r2SCAN ΔSCF on r2SCAN+rVV10 geometries predicts that a surface Al atom (bonded to 6 Ni and 2 Al, and to F of the adsorbate; 0.2 Å above the adsorbate-free surface's top heavy atom; one of 2 alike) beside intact adsorbed SiF4 on bare NiAl(110) (coverage 1.08 per nm²) (remark: its lab check passed, but had no case like this; partly dissociated, with a bond stretched by over 18%; its calibration, in a metal, may not carry over) has an Al 2p3/2 core-level binding energy relative to E_F (calibrated against one experimental peak) of 73.04 eV. PBEsol ΔSCF on r2SCAN+rVV10 geometries gives a surface Al atom (bonded to 5 O, and to F of the adsorbate; 2.0 Å below the adsorbate-free surface's top heavy atom) beside intact adsorbed TaF5 on amorphous Al₂O₃ with 7.2 OH groups/nm² (0.90 nm⁻² coverage) (remark: its lab check passed, but had no case like this; one small patch, and a learned potential made the glass; the surface is metastable, as it has a lower form; its calibration, in a metal, may not carry over; a bond of the surface opens) an Al 2p3/2 BE (vs. E_vac of the adsorbate-free surface, one-point calibration to experiment) of 79.39 eV.